DFT results

amorphous oxide of In and Zn in the atomic ratio 2:1, O atom (of a hydroxyl; neighbours Zn at 2.02 Å (which has 4 O), Zn at 2.13 Å (5 O), In at 2.24 Å (6 O); H at 0.982 Å; 0.98 Å from the defect) at interstitial H (charge +1; as a hydroxyl; nearest metals Zn at 2.3 Å, In at 2.6 Å, In at 2.6 Å, Zn at 2.6 Å and In at 2.9 Å) by r2SCAN ΔSCF (remark: a learned potential made the glass; without the cell's charged background, about 0.2 eV higher per unit of positive charge) => core-level O 1s binding-energy shift (relative to its element's mean in the defect-free film) 1.66 eV
amorphous InGaZnO4 with a low mass density of 5.24 g cm⁻³, O atom (neighbours Ga at 1.81 Å (which has 4 O), Zn at 1.99 Å (4 O), Zn at 2.05 Å (4 O), Zn at 2.06 Å (3 O); 2.8 Å from the defect) at an O vacancy holding one H (charge +1; as H on metal; the missing O was bonded to 1 Ga and 2 Zn; nearest metals Ga at 1.9 Å, Zn at 2.1 Å, Zn at 2.2 Å, Zn at 3.0 Å and Ga at 3.0 Å) by LAK ΔSCF on r2SCAN geometries (remark: not checked against measurements; a learned potential made the glass; includes a lasting rearrangement of the glass; without the cell's charged background, about 0.2 eV higher per unit of positive charge) => core-level O 1s binding-energy shift (relative to its element's mean in the defect-free film) 0.92 eV
SiO2/Al0.25Ga0.75N structure with polar interfaces, O atom (bonded to 2 Si at 1.62 to 1.63 Å with an angle of 127°; 6.1 Å into the amorphous SiO2 from the interface at the N face (000-1) of Al0.25Ga0.75N) in a stack by PBEsol ΔSCF on HSE06 geometries (remark: atoms' shifts narrowly missed their lab check; one small model of the interface) => core-level O 1s binding-energy shift (relative to the mean line inside the amorphous SiO2) -0.10 eV, initial-state part of the O 1s shift (relative to the mean line inside the amorphous SiO2) -0.06 eV, final-state (screening) part of the O 1s shift (relative to the mean line inside the amorphous SiO2) -0.04 eV
orthorhombic Hf0.5Zr0.5O2 capacitor with TiN(111) electrodes and an excess of 5.6 oxygen atoms per nm², O atom (bonded to 3 Ti at 2.05 to 2.36 Å and 1 Hf at 2.08 Å; 2.1 Å from the defect's centre; 1.3 Å outside the electrode's outer plane that the polarization points towards) at interstitial H (2.5 Å into the orthorhombic Hf0.5Zr0.5O2 from the electrode's outer plane that the polarization points towards) in a stack by r2SCAN ΔSCF (remark: atoms' shifts narrowly missed their lab check; one small model of the interface; the oxide has a head-to-head domain wall; the shift's zero is unsure by a few tenths of an eV) => core-level O 1s binding-energy shift (relative to the mean line 3 to 5.5 Å from the metal in the orthorhombic Hf0.5Zr0.5O2 without the defect) -0.34 eV
diamond-cubic germanium, As–O complex (As_Ge–O_i), at the measured lattice, charge +1, atom: O with 2 Ge at 1.78 to 1.80 Å, part of the defect by r2SCAN ΔSCF (remark: such values missed their lab check; one k-point can split like atoms by about 0.3 eV) => core-level O 1s binding-energy shift (relative to interstitial O at charge 0) 0.36 eV, initial-state part of the O 1s shift (relative to interstitial O at charge 0) 0.36 eV, final-state (screening) part of the O 1s shift (relative to interstitial O at charge 0) 0.00 eV
SiO2 on (110)-oriented Si, O atom (bonded to 2 Si at 1.62 to 1.63 Å with an angle of 146°; 5.5 Å into the amorphous SiO2 from the interface) in a stack by HSE06 ΔSCF (remark: atoms' shifts narrowly missed their lab check; one small model of the interface) => core-level O 1s binding-energy shift (relative to the mean line inside the amorphous SiO2) 0.14 eV
tetragonal SrTiO3 (I4/mcm), F on O's site, charge +1, on the O site with 2 Ti at 1.96 Å and 4 Sr at 2.67 to 2.85 Å, atom: O with 2 Ti at 1.81 to 2.02 Å and 4 Sr at 2.68 to 2.91 Å, 3.9 Å from the defect by PBEsol ΔSCF on r2SCAN geometries (remark: such values missed their lab check) => core-level O 1s binding-energy shift (relative to the same site in the perfect crystal) 0.47 eV, core-level O 1s binding-energy shift (relative to the mean over O's sites in the perfect crystal) 0.47 eV
amorphous In-Ga-Zn-O (In:Ga:Zn = 3:1:2), O atom (neighbours Ga at 1.86 Å (which has 4 O), In at 2.09 Å (5 O), In at 2.13 Å (5 O)), melt-quench model no. 5, without defects by r2SCAN ΔSCF (remark: not checked against measurements; a learned potential made the glass) => core-level O 1s binding-energy shift (relative to its element's mean in the defect-free film) 0.12 eV
monoclinic HfO2(001) between Ti3AlC(001) electrodes, added O atom (bonded to 1 Al at 1.83 Å and 4 Ti at 2.03 to 2.06 Å; 4.1 Å into the electrode from the electrode's outer plane) at interstitial O (4.1 Å into the electrode from the electrode's outer plane) in a stack by PBEsol ΔSCF on r2SCAN geometries (remark: atoms' shifts narrowly missed their lab check; one small model of the interface; the stack's own moments are left out; the shift's zero is unsure by a few tenths of an eV; includes this model's interface dipole) => core-level O 1s binding-energy shift (relative to the mean line 3 to 5.5 Å from the metal in the monoclinic HfO2(001) without the defect) 0.06 eV, initial-state part of the O 1s shift (relative to the mean line 3 to 5.5 Å from the metal in the monoclinic HfO2(001) without the defect) 0.52 eV, final-state (screening) part of the O 1s shift (relative to the mean line 3 to 5.5 Å from the metal in the monoclinic HfO2(001) without the defect) -0.46 eV
amorphous In-Ga-Zn oxide (In:Ga:Zn = 5:1:6), O atom (neighbours Ga at 1.86 Å (which has 4 O), Zn at 1.99 Å (4 O), Zn at 2.05 Å (4 O), Zn at 2.14 Å (4 O)), defect-free, quenched sample 3 by LAK ΔSCF on r2SCAN geometries (remark: not checked against measurements; a learned potential made the glass) => core-level O 1s binding-energy shift (relative to its element's mean in the defect-free film) 0.94 eV
amorphous ZrO2/amorphous Al2O3 heterostructure, O atom (bonded to 3 Al at 1.77 to 1.80 Å; 4.7 Å from the defect's centre; 3.4 Å into the amorphous Al2O3 from the interface) at an O vacancy (charge 0; 5.2 Å into the amorphous Al2O3 from the interface) in a stack by PBEsol ΔSCF on HSE06 geometries (remark: atoms' shifts narrowly missed their lab check; one small model of the interface; includes this model's interface dipole) => core-level O 1s binding-energy shift (relative to the mean line inside the amorphous ZrO2 without the defect) 0.74 eV, initial-state part of the O 1s shift (relative to the mean line inside the amorphous ZrO2 without the defect) -0.61 eV, final-state (screening) part of the O 1s shift (relative to the mean line inside the amorphous ZrO2 without the defect) 1.35 eV
amorphous In-Ga-Zn oxide (In:Ga:Zn = 2:1:1), O atom (neighbours Ga at 1.92 Å (which has 3 O), In at 2.15 Å (5 O), In at 2.23 Å (6 O), In at 2.39 Å (6 O); 3.2 Å from the defect) at an O vacancy (charge 0; the missing O was bonded to 1 In, 1 Ga and 1 Zn; nearest metals Ga at 1.5 Å, In at 1.9 Å, Zn at 2.5 Å, Ga at 3.4 Å and Zn at 3.5 Å) by LAK ΔSCF on r2SCAN geometries (remark: not checked against measurements; a learned potential made the glass) => core-level O 1s binding-energy shift (relative to its element's mean in the defect-free film) -0.48 eV